With r²SCAN, we obtain for ZnB2S4O16 (space group P21/c) an elastic shear modulus of 29.7 GPa, a tensile modulus of 75.2 GPa, a Poisson's ratio σ of 0.27, a crystallographic density Dx of 2.89 g/cc, a bulk modulus under hydrostatic loading of 44.2 GPa and an elastic anisotropy (universal index) of 2.1. Calculations on Bi2MnSnO6 (space group R3) with r2SCAN+U yield an elastic shear modulus of 26.1 GPa, a tensile modulus of 71.2 GPa, a Poisson's ratio σ of 0.37, a crystallographic density Dx of 8.19 g/cc, a bulk modulus under hydrostatic loading of 83.3 GPa and an elastic anisotropy (universal index) of 5.6. With r²SCAN, we obtain for Nd3ReO7 (space group Cmcm) an elastic shear modulus of 72.6 GPa, a tensile modulus of 187 GPa, a Poisson's ratio σ of 0.28, a crystallographic density Dx of 7.86 g/cc, a bulk modulus under hydrostatic loading of 139 GPa and an elastic anisotropy (universal index) of 0.30. With r²SCAN, we obtain for Sc4InC2Bi (space group P-6m2) an elastic shear modulus of 58.4 GPa, a tensile modulus of 145 GPa, a Poisson's ratio σ of 0.24, a crystallographic density Dx of 5.86 g/cc, a bulk modulus under hydrostatic loading of 93.5 GPa and an elastic anisotropy (universal index) of 0.18. Calculations on CeIr2Ge2 (space group P4/nmm) with r²SCAN yield an elastic shear modulus of 61.5 GPa, a tensile modulus of 163 GPa, a Poisson's ratio σ of 0.33, a crystallographic density Dx of 12.2 g/cc, a bulk modulus under hydrostatic loading of 159 GPa and an elastic anisotropy (universal index) of 0.04. Calculations on CoSn2 (space group C2/m) with r²SCAN yield an elastic shear modulus of 30.9 GPa, a tensile modulus of 79.0 GPa, a Poisson's ratio σ of 0.28, a crystallographic density Dx of 8.04 g/cc, a bulk modulus under hydrostatic loading of 54.9 GPa and an elastic anisotropy (universal index) of 2.5. With r²SCAN, we obtain for YZr2Zn9 (space group R-3m) an elastic shear modulus of 59.1 GPa, a tensile modulus of 149 GPa, a Poisson's ratio σ of 0.26, a crystallographic density Dx of 7.21 g/cc, a bulk modulus under hydrostatic loading of 103 GPa and an elastic anisotropy (universal index) of 0.05. With r2SCAN+rVV10, we obtain for NbSeS (space group P63mc) an elastic shear modulus of 30.5 GPa, a tensile modulus of 75.3 GPa, a Poisson's ratio σ of 0.24, a crystallographic density Dx of 5.41 g/cc, a bulk modulus under hydrostatic loading of 35.4 GPa and an elastic anisotropy (universal index) of 4.1.